First-principles data

formula, space group, case, functional, remark, result
low-density a-InGaZnO4 (ρ = 4.75 g/cm³), -, "In atom (bonded to 5 O at 2.09 to 2.31 Å), pristine, quenched model 2", LAK on r²SCAN geometries, "such values missed their lab check, which had only other elements; a learned potential made the glass", C_Q(¹¹⁵In) -145 MHz
"Si-doped t-Hf0.5Zr0.5O2 (P42/nmc, 6.25% Si on cation sites)", -, "epitaxially strained to the (111) plane of the polar phase at +3% biaxial strain, in its own lowest-energy orientation, single Hf15Zr15Si2O64 SQS", r2SCAN, "not checked against measurements; the tetragonal cell is distorted, and is tetragonal only on average", smallest of the three pseudocubic lattice parameters 5.082 Å; median of the three pseudocubic lattice parameters 5.168 Å; largest of the three pseudocubic cell lengths 5.257 Å
"MoCl5 + (CH3)3CNH2 → Mo((CH3)3CNH)Cl4 + HCl (protonolysis, gas phase)", -, -, ωB97X-D3(BJ), -, "first reactant's reacting Mo–Cl bond length 2.28 Å; Mo-Cl Mayer BO (reacting bond, reactant 1) 1.13; Mo partial charge in the first reactant (Hirshfeld scheme) 0.65 e; H–N bond length (reacting bond, second reactant) 1.02 Å; Mayer bond order of the second reactant's reacting hydrogen–nitrogen bond 0.99"
gaseous AlMe2(NHtBu), -, name: (tert-butylamido)dimethylaluminium, PBE0-D3(BJ)//ωB97X-D3(BJ), not checked against measurements; the ion is at best metastable, EA_adiab -0.15 eV; vertical detachment energy of the anion 0.53 eV
α-BeO, -, "oxygen divacancy (Va_O–Va_O), net charge +2 e", r2SCAN, such values missed their lab check, "initial-state ΔE_B(O 1s) w.r.t. perfect crystal (avg. of 2 atoms at r = 2.3 Å from defect center, lower-valued of 2 site types at this r) 1.31 eV; initial-state O 1s core-level binding energy shift relative to the pristine crystal, averaged over 2 atoms at 2.3 Å from the defect center (higher value of 2 inequivalent site types at that distance) 1.52 eV; mean initial-state O 1s binding energy shift of 2 atoms at 3.3 Å from the defect centre, relative to the pristine crystal 1.52 eV; mean initial-state O 1s binding energy shift of 2 atoms at 3.5 Å from the defect centre, relative to the pristine crystal 0.94 eV; initial-state ΔBE(O 1s) vs. defect-free crystal (single atom at r = 3.9 Å from defect center) 1.47 eV"
TiO2 (structure type: anatase), -, "(001) layer biaxially strained by +1%, I41/amd space group", r²SCAN+rVV10, not checked against measurements, strain energy relative to the unstrained cell 6.8 meV per formula unit; in-plane stress (σ_xx + σ_yy)/2 (tensile positive) 3.1 GPa
amorphous Al2O3 with 7.2 OH/nm², -, "reaction Mo(CO)6 → Mo(CO)5* + CO at a full inhibitor layer of butylphosphonic acid (bound by BuPO3H2 + OH* → PC4H10O3* + H2O; 5.4 per nm²), at a gas pressure of 10 Pa, in a 1.11 nm² simulation cell", transition-state theory on rev-vdW-DF2//r²SCAN+rVV10, "not checked against measurements; a structure isn't fully relaxed; from a constrained structure, not a true saddle; one patch of a glass that a learned potential made; the reference layer relaxed to a lower form; the slab has a lower form; with estimated vibrations", "lg(k/s⁻¹) for the reaction starting from the adsorbed state, 250 °C -107.5"
"Ta(NtBu)(NEt2)3 adsorbed on bare Si(100), with buckled dimers (p(2×2))", -, "non-dissociative adsorption, θ = 0.42 nm⁻²", r²SCAN+rVV10, "at best metastable, as a reacted form is lower in r2SCAN+rVV10", "Bader charge on the adsorbate (net, positive for electron loss) -0.37 e; shift in the local vacuum level above the surface upon adsorption -1.16 eV"
gaseous SnHBr2, -, name: dibromohydridotin, ωB97X-D3(BJ), -, tin–hydrogen distance 1.724 Å; Sn–Br distance (center to ligand) 2.463 Å; Br–Sn–Br valence angle 106 deg; angle subtended at Sn by Br and H 107 deg
Ga-As bond breaking by HBr(aq) in GaAs modeled as a Ga(OH)2(H2O)-AsH2 cluster, -, "route starting with metal binding of the new group, in 1 M pre-associated etchant with 3 extra explicit solvent waters", ωB97M-V/SMD//B3LYP-D4, this method missed its lab check; includes the metal's uptake of water; the metal may hold too few waters, electronic energy of the post-reaction complex with respect to the separated reactants -79.8 kJ/mol
Zr(CH2)(CH3)* → Zr(CH3)* + CH2* on the Si-terminated ZrSi2(021) surface (c < a < b), -, -, rev-vdW-DF2, this method puts whole depositions too far uphill, "surface reaction energy ΔE, each adsorbate in its own cell 0.32 eV"
"(Mg, Ti)-codoped w-AlN with Mg on 4.17% and Ti on 4.17% of cation sites", -, "zero pressure, single Al44Mg2Ti2N48 SQS realization, uniform (no nucleation or domain walls) switching through the layered hexagonal structure", r²SCAN+rVV10, -, volume per cation site at the transition state 19.91 Å3; axial ratio c/a at the transition state 1.309; computed energy gap (at the transition state) 2.09 eV
SiO2 on Si3N4, -, Si atom (bonded to 3 O at 1.61 to 1.63 Å and 1 Si at 2.63 Å; 1.5 Å from the defect's centre; 3.4 Å into the amorphous SiO2 from the interface) at an O vacancy (charge 0; 2.7 Å into the amorphous SiO2 from the interface) in a stack, PBEsol ΔSCF on HSE06 geometries, atoms' shifts narrowly missed their lab check; one small model of the interface; the frozen core made Si's shifts 12% too large in test molecules, Si 2p binding energy shift with respect to the same atom without the defect -0.76 eV; initial-state term of ΔE_B(Si 2p) relative to the same atom in the defect-free model -0.07 eV; final-state relaxation contribution to the Si 2p BE shift vs. the same atom with no defect -0.69 eV
gas-phase CO⁺ formation via e⁻ + Mo(C6H6)(CO)3 → Mo(C6H6)(CO)2 + CO⁺ + 2e⁻, -, -, PBE0-D3(BJ)//ωB97X-D3(BJ), not checked against measurements, thermodynamic energy threshold E_thr at 0 K 16.34 eV
"V–Ge pair (neutral atoms, isolated)", -, "zero of energy at infinitely separated atoms, lowest electronic state obtained", scalar-relativistic r²SCAN, not checked against measurements; r2SCAN's free V atom has a configuration that isn't the lowest in CCSD(T), energy relative to the separated atoms at R = 0.9 Å 158.3 eV; energy relative to the separated atoms at R = 1 Å 100.2 eV; energy relative to the separated atoms at R = 1.1 Å 62.92 eV; energy relative to the separated atoms at R = 1.2 Å 39.46 eV; energy relative to the separated atoms at R = 1.3 Å 24.77 eV; energy relative to the separated atoms at R = 1.4 Å 15.41 eV
AlH(Me-amd) on Al/Ir-terminated IrAl(110), -, "Me-amd: N,N'-dimethylacetamidinate", r²SCAN+rVV10//rev-vdW-DF2, the same calculation in rev-vdW-DF2 missed its lab check; a bond is so stretched that an adsorbate may be little more than its pieces, "ΔE_form (ref. Al(s), CH4(g), NH3(g), H2(g)) 0.84 eV"
SiHBr3* → SiHBr2* + Br* on the Si-terminated tetragonal WSi2(112) surface, -, -, harmonic transition-state theory on r²SCAN+rVV10//rev-vdW-DF2, the same calculation in rev-vdW-DF2 missed its lab check on barriers, "log10 of the forward rate constant in s⁻¹ at 200 °C 8.5; log10 of the forward rate constant in s⁻¹ at 300 °C 9.2; log10 of the forward rate constant in s⁻¹ at 400 °C 9.7; log10(k_rev/s⁻¹) at 300 °C, per site at unit coverages -5.5; log10 of the reaction probability per incident gas molecule at 300 °C -3.4"
polar orthorhombic (Pca21) HfO2 with Sc on 6.25% of the cation sites and Nb on 6.25% of the cation sites, -, "zero pressure, one Hf28Sc2Nb2O64 SQS", LDA, not checked against measurements, VRH bulk modulus 233 GPa; shear modulus G (VRH) 118 GPa
gaseous AsMe2(NHMe), -, name: dimethyl(methylamino)arsine, ωB97M-V//ωB97X-D3(BJ), -, N 2p character of the vertically ionized orbital 60 %; As 4p character of the vertically ionized orbital 14 %; C 2p character of the vertically ionized orbital 10 %; H 1s character of the vertically ionized orbital 10 %; r_rms of the orbital vacated on vertical ionisation 1.8 Å
"methylated amorphous SiO2 (a model of SiOCH), with 2.8 Si-CH3 and 1.4 OH per nm²", -, "reaction MeSH → SMe* + H* (by S-H scission, opening one of the surface's Si-O bonds; MeSH = methanethiol), 1.45 nm² cell", r²SCAN+rVV10, this method missed its lab check on barriers; one patch of a glass that a learned potential made; the slab may have a lower form, reaction barrier from the adsorbed state 1.44 eV; transition-state energy referenced to the reactants at infinite separation 0.89 eV
amorphous In-Zn oxide (In:Zn = 1:1), -, "Zn atom (bonded to 4 O; 3.21 Å from the defect) at interstitial H (charge -1; as H on metal; nearest metals Zn at 1.8 Å, In at 1.9 Å, Zn at 2.0 Å, Zn at 3.0 Å and In at 3.1 Å)", r2SCAN, "such values missed their lab check; a learned potential made the glass; it may ionize in a larger cell; usually not the lowest form at this charge; the sign means little, as η is near 1", ⁶⁷Zn quadrupole coupling constant (C_Q) 14.5 MHz; electric field gradient asymmetry parameter 0.94
"NH2/NH-terminated β-Si3N4(0001) (6.0 NH2 nm⁻², 6.0 NH nm⁻²)", -, "reaction Hf-N-H* + SiH2I2 → Hf-N-SiH2I* + HI (next cycle's ligand exchange; following N-H* + HfCl4 → N-HfCl3* + HCl and then N-HfCl3* + NH3 → N-HfCl2(NH2)* + HCl and then N-HfCl2(NH2)* + NH3 → N-HfCl(NH2)2* + HCl and then N-HfCl(NH2)2* + NH3 → N-Hf(NH2)3* + HCl; the grafted Hf is bonded to one N and two NH2 of the surface), surface cell area 1.50 nm²", r²SCAN+rVV10, -, "ZPE correction to the activation barrier, relative to the adsorbed state -0.02 eV; change in the transition-state energy on including ZPE, versus separated reactants 0.02 eV; change in zero-point energy on adsorption, before reaction 0.03 eV; ΔE_ZPE of the overall reaction, from separated reactants to separated products -0.12 eV"
"Cl–Y pair (neutral atoms, isolated)", -, "lowest state identified, spin-unrestricted SCF", scalar-relativistic ωB97M-V, unlike r2SCAN's, N↑ − N↓ at 1.1 Å separation 2; N↑ − N↓ at 1.2 Å separation 2; N↑ − N↓ at 1.3 Å separation 0.00
the gas-phase reaction PtF3 → PtF2 + F, -, -, PBE0-D3(BJ), not checked against measurements; spin-orbit coupling is treated only roughly, "molar enthalpy of reaction at 298 K 218.7 kJ/mol; molar reaction entropy at 298 K, 1 bar 101 J/(mol K)"
gas-phase ion-pair formation e⁻ + BCl2(dmae) → BCl2⁻ + dmae⁺ (rearranged) + e⁻, -, dmae: 2-dimethylaminoethoxo, r²SCAN-D4//ωB97X-D3(BJ), not checked against measurements, thermodynamic energy threshold E_thr at 0 K 9.89 eV
HfO2 (Pca2₁) doped with Ce at 9.38% of the cation sublattice, -, "all stresses relaxed to zero, one SQS model Hf29Ce3O64, homogeneous (not domain-wall) switching with polar and spacer layers swapped", r²SCAN+rVV10, not checked against measurements; another path to the same state is lower, ferroelectric switching barrier 78.8 meV per formula unit
gaseous S(OH)2, -, name: dihydroxosulfur, CCSD(T)//ωB97X-D3(BJ), not checked against measurements; the ion is at best metastable, EA_adiab 0.03 eV
"hydroxylated monoclinic ZrO2(-111), with 4.5 bridging OH per nm²", -, "reaction C6H6N* + H2O → aniline + OH* at a full inhibitor layer of aniline (bound by aniline + OH* → C6H6N* + H2O; 2.3 per nm²), 1.33 nm² cell, gas at 10 Pa", transition-state theory on r²SCAN+rVV10, this method missed its lab check on layers' densities and losses, "lg(k_des/s⁻¹) for gaseous product desorption, T = 250 °C 7.5; log10 of the reactive sticking probability at 250 °C -0.2"
P21/c Hf0.5Zr0.5O2 with 12.5% of the cations replaced by Lu and 12.5% by Ta, -, "zero pressure, one Hf12Zr12Lu4Ta4O64 SQS", r2SCAN, not checked against measurements, orientationally averaged ε_∞ 4.73
Al(C2H5)Cl2(ads) → Al(C2H5)Cl(ads) + Cl(ads) on Al-terminated γ-TiAl(110), -, -, harmonic transition-state theory on r²SCAN+rVV10//rev-vdW-DF2, the same calculation in rev-vdW-DF2 missed its lab check on barriers; the slab's lower magnetic state isn't used, "log10 of the forward rate constant in s⁻¹ at 200 °C 9.9; log10 of the forward rate constant in s⁻¹ at 300 °C 10.4; log10 of the forward rate constant in s⁻¹ at 400 °C 10.7; log10(k_rev/s⁻¹) at 300 °C, per site at unit coverages 12.0; log10 of the reaction probability per incident gas molecule at 300 °C 0.0"
Al, Fm-3m, Re on Al's site at the intrinsic stacking fault on (111), r²SCAN (VASP), -, "net atomic charge of Re from Bader analysis, site nearest the fault plane -4.7 e; minimum Re–Al separation for the site nearest the fault plane 2.752 Å; off-center displacement of Re at the site closest to the fault plane 0.02 Å; rhenium Bader net charge away from the fault (bulk-like site) -5.0 e; shortest Re–Al bond length far from the fault 2.751 Å; off-center displacement of Re far from the fault 0.00 Å"
amorphous In-Ga-Zn oxide (In:Ga:Zn = 3:2:1), -, "O atom (bonded to 2 In and 2 Ga at 1.83 to 2.57 Å), defect-free, quenched sample 2", HSE06 on r²SCAN geometries, "such values missed their lab check; a learned potential made the glass; the sign means little, as η is near 1", ¹⁷O quadrupole coupling constant (C_Q) -3.00 MHz